First-principles data

- rhombohedral TiTa2CrN4 in R3m, no. 160: DFT (r2SCAN) magnetic moment 0.3 μB per atom
- rhombohedral HfTi2V2N5 in R3m, no. 160: hybrid DFT (HSE06) density of electronic states g(E) within roughly 0.2 eV on either side of the Fermi level 0.379 states/eV per atom